Computed values

r2SCAN on a learned potential's paths run on monoclinic zirconia, migration of the oxygen vacancy, ion charge: -2, path: the easiest finished: E_mig = 0.79 eV
r2SCAN with HSE06 band edges run on monoclinic BaGa2Ge2O8 in P21/c, cobalt incorporated on the gallium sublattice (CoGa), site 4e at 0.43 0.08 0.73 (remark: further charges may be stable) finished: PL FWHM (300 K, electron capture, initial charge +1) = 0.65 eV
r2SCAN with HSE06 band edges run on orthorhombic CuLuS3Sr in Cmcm, sulfur vacancy (VS), site 8f at 0 0.37 0.56, in the growth that favours it most (remark: further charges may be stable) finished: charge-state +2 formation energy (E_F at the VB maximum) = 0.42 eV, charge-state +1 formation energy (E_F at the VB maximum) = 1.52 eV, charge-state 0 formation energy (E_F at the VB maximum) = 2.88 eV
r2SCAN+rVV10 run on rhombohedral Cl2H2Pa in R-3m finished: average volume per atom = 16.5 A^3/atom
r2SCAN meta-GGA run on cubic Cu6InO8 in Fm-3m, neutral copper vacancy (VCu), Cu-rich finished: defect formation energy = 2.62 eV
r2SCAN meta-GGA run on orthorhombic Cd2Sr(011) slab in Imma, outermost layer Sr, subsurface Cd finished: work function φ = 2.69 eV
r2SCAN meta-GGA run on monoclinic boron carbide(001) slab in Cm, outermost layer 2 B, subsurface 2 B, 2 B and B, from the bulk band edges finished: electron affinity (EA) = 3.19 eV
r2SCAN with HSE06 band edges run on monoclinic Ge2O6Ti in C2/c, titanium self-interstitial (Ti_i), in the growth that favours it most (remark: further charges may be stable) finished: charge-state +4 formation energy (E_F at the VB maximum) = -10.07 eV, charge-state +3 formation energy (E_F at the VB maximum) = -7.97 eV, charge-state +2 formation energy (E_F at the VB maximum) = -4.25 eV
r2SCAN with HSE06 band edges run on stannite Cu2ZnGeSe4 in I-42m, Ge on Zn's site (remark: further charges may be stable) finished: (1+/2+) defect level above the top of the valence band = 0.20 eV, (1+/2+) defect level below the bottom of the conduction band = 0.60 eV, (0/1+) defect level above the top of the valence band = 0.43 eV, (0/1+) defect level below the bottom of the conduction band = 0.37 eV
r2SCAN meta-GGA run on La3Pd4Si4 in Immm, (114) surface, ending in Si over Si and LaPd finished: directionally averaged tensile surface stress = 0.6 N/m
HSE06 hybrid DFT run on β-Ga2O3 in C2/m, Ir on Ga's site, site 4i at 0.34 0 0.19 finished: emission linewidth at 300 K for hole capture by the 0 charge state = 0.59 eV
HSE06 hybrid DFT run on orthorhombic dithorium oxide phosphate in Cmce, chlorine incorporated on the oxygen sublattice (ClO), site 4a at 0 0 0 finished: (0/1+) defect level above the top of the valence band = 5.45 eV, (0/1+) defect level below the bottom of the conduction band = 1.50 eV, (1-/0) defect level above the top of the valence band = 6.46 eV, (1-/0) defect level below the bottom of the conduction band = 0.49 eV
r2SCAN+rVV10 with HSE06 band edges run on tetragonal Ba3BrInSe4 in I4/mcm, magnesium incorporated on the indium sublattice (MgIn) finished: (0/1+) defect level above the top of the valence band = 0.57 eV, (0/1+) defect level below the bottom of the conduction band = 2.58 eV, (1-/0) defect level above the top of the valence band = 0.67 eV, (1-/0) defect level below the bottom of the conduction band = 2.48 eV
r2SCAN meta-GGA run on tetragonal MgN2Ta(100) slab in I41/amd, outermost layer MgN2Ta, subsurface MgN2Ta finished: shift of the outer Mg atoms toward the vacuum, relative to the slab midplane = 0.08 Å, shift of the outer Ta atoms toward the vacuum, relative to the slab midplane = -0.14 Å, shift of the outer N atoms toward the vacuum, relative to the slab midplane = 0.07 Å
r2SCAN meta-GGA run on monoclinic Ca2Ge3O8(110) slab in C2/m, outermost layer O, subsurface O and CaGe finished: surface energy = 0.99 J/m²
r2SCAN+U run on piemontite (Al2Ca2HMnO13Si3), (10-1) facet, outermost layer a half-occupied layer of Al, subsurface O finished: surface energy = 1.54 J/m²
r2SCAN with HSE06 band edges run on hexagonal AlInO3 in P63/mmc, magnesium incorporated on the indium sublattice (MgIn) (remark: further charges may be stable) finished: (1-/0) defect level above the top of the valence band = 1.08 eV, (1-/0) defect level below the bottom of the conduction band = 2.98 eV
r2SCAN with HSE06 band edges run on monoclinic calcium titanium silicate in C2/c, interstitial hydrogen (H_i), in the growth that favours it most (remark: further charges may be stable) finished: formation energy (E_F = E_g/2) = -0.19 eV
r2SCAN meta-GGA run on tetragonal CaPPt3(100) slab in P4/nmm, outermost layer a half-occupied layer of CaPtP, subsurface 2 Pt finished: directionally averaged tensile surface stress = 1.9 N/m
r2SCAN meta-GGA run on θ-alumina in C2/m, nitrogen-nitrogen pair (NO–NO) finished: binding energy E_b for N_O^• + N_O^•• → (N_O-N_O)^••• (energy cost of separating the pair) = 3.01 eV, binding energy E_b for N_O^• + N_O^• → (N_O-N_O)^•• (energy cost of separating the pair) = 2.50 eV, binding energy E_b for N_O^× + N_O^× → (N_O-N_O)^× (energy cost of separating the pair) = 1.72 eV, binding energy E_b for N_O′ + N_O′ → (N_O-N_O)′′ (energy cost of separating the pair) = -0.59 eV
r2SCAN with HSE06 band edges run on orthorhombic O6P2Pt in Pmna, nitrogen incorporated on the oxygen sublattice (NO), site 4g at 0.25 0.35 0.25, in the growth that favours it most (remark: further charges may be stable) finished: charge-state 0 formation energy (E_F at the VB maximum) = 3.08 eV, charge-state -1 formation energy (E_F at the VB maximum) = 4.42 eV
r2SCAN with HSE06 band edges run on tetragonal O7S3Si2Y4 in I41/amd, nitrogen incorporated on the sulfur sublattice (NS), site 16f at 0.35 0 0, in the growth that favours it most finished: formation energy (E_F = E_g/2) = 2.92 eV
HSE06 hybrid DFT run on orthorhombic AsBePSi(011) slab in I212121, outermost layer a half-occupied layer of As, subsurface Be, from the bulk band edges finished: electron affinity (EA) = 3.67 eV
r2SCAN+rVV10 run on monoclinic GeSc4Te4 in C2/m, neutral germanium vacancy (VGe), Ge-rich finished: formation energy of the unrelaxed defect = 3.09 eV, net moment change = 0.0 μ_B
HSE06 hybrid DFT run on orthorhombic CuHfInS4 in Imma, cobalt incorporated on the hafnium sublattice (CoHf) finished: (1-/0) defect level above the top of the valence band = 0.02 eV, (1-/0) defect level below the bottom of the conduction band = 1.28 eV, (2-/1-) defect level above the top of the valence band = 0.46 eV, (2-/1-) defect level below the bottom of the conduction band = 0.84 eV
r2SCAN meta-GGA run on cubic AgAl5S8(100) slab in F-43m, outermost layer a half-occupied layer of Ag, subsurface 2 S finished: mean surface energy γ = 0.42 J/m², mean tensile surface stress τ (in-plane average) = 1.6 N/m
r2SCAN with HSE06 band edges run on tetragonal Be5Se2Te3 in I-4m2, beryllium vacancy (VBe), site 2a at 0 0 0, in the growth that favours it most (remark: further charges may be stable) finished: charge-state -1 formation energy (E_F at the VB maximum) = 2.52 eV, charge-state -2 formation energy (E_F at the VB maximum) = 3.28 eV
r2SCAN with HSE06 band edges run on monoclinic lutetium niobate in P2/c, lutetium on the niobium site (LuNb) finished: unpaired-spin count for q = 0 = 2, unpaired-spin count for q = -1 = 1, unpaired-spin count for q = -2 = 0.00
r2SCAN meta-GGA run on CoSF in P2/m, (101) surface, ending in F over S, from the bulk band edges finished: E_vac − E_VBM = 6.76 eV
PBE0 run on HfO2 in Pca21, F on O's site next to Si on Hf's site finished: binding energy E_b for F_O^• + Si_Hf^× → (F_O-Si_Hf)^• (energy cost of separating the pair) = 0.78 eV, binding energy E_b for F_O^• + Si_Hf′′ → (F_O-Si_Hf)′ (energy cost of separating the pair) = 0.78 eV
r2SCAN with HSE06 band edges run on orthorhombic strontium hexafluorozirconate in Cmme, thulium incorporated on the strontium sublattice (TmSr) (remark: further charges may be stable) finished: number of unpaired non-4f electrons (q = +1) = 0.00, number of unpaired non-4f electrons (q = 0) = 1
r2SCAN+rVV10 run on RbGeH in P21/m finished: energy of exfoliation = 21.5 meV Å⁻², E_exfol/atom = 79 meV per atom, monolayer E_vac − E_VBM = 1.91 eV, monolayer EA = 1.41 eV